AuSc<sub>4</sub>C<sub>2</sub>Sb (P-6m2); r2SCAN meta-GGA; ⟨V<sub>Bader</sub>⟩(Sc) 10.5 Å^3; ⟨V<sub>Bader</sub>⟩(Au) 28.5 Å^3; ⟨V<sub>Bader</sub>⟩(C) 18.2 Å^3; ⟨V<sub>Bader</sub>⟩(Sb) 32.1 Å^3
La2NiIr (P21/m); r2SCAN meta-GGA; calculated bandgap energy 0.00 eV
AlNiCuF<sub>6</sub> (P-31c); r2SCAN+U; shortest Al–F bond length 1.82 angstrom; shortest Ni–F bond length 2.01 angstrom; shortest Cu–F bond length 2.25 angstrom
Ba2Mg4Zn3Ga (P-4m2); r2SCAN meta-GGA; shortest Mg–Zn bond length 2.78 angstrom; shortest Mg–Ga bond length 2.80 angstrom; shortest Ba–Zn bond length 3.57 angstrom
Ga<sub>2</sub>Hg<sub>3</sub>I<sub>2</sub> (P2/m); r2SCAN+rVV10; calculated bandgap energy 0.00 eV
Fe<sub>3</sub>Mo<sub>2</sub>B<sub>2</sub> (Cmmm); r2SCAN + SOC; anisotropy constant K 0.52 MJ/m³; magnetic anisotropy energy (MAE) 0.084 meV per magnetic atom; μ₀H_a 1.1 T; magnetic hardness parameter 0.67; theoretical maximum energy product 286 kJ/m³; spin magnetisation 1.20 T
Ga<sub>3</sub>Co<sub>2</sub>Zr (P6/mmm); r2SCAN meta-GGA; unscreened intraband plasma energy 2.05 eV; smallest principal Drude plasma energy ħω_p 1.62 eV; energy of the lowest plasmon mode 16.34 eV; solar absorptance of an opaque sample 47 %; visible transmittance T<sub>vis</sub> at a film thickness of 10 nm 29 %; width of the energy range where the principal components of Re ε differ in sign 0.00 eV
CsPtAtO6 (P312); r2SCAN meta-GGA; mean Bader charge on cesium atoms 0.93 e; mean Bader charge on platinum atoms 1.75 e; mean Bader charge on astatine atoms 3.05 e; mean Bader charge on oxygen atoms -0.96 e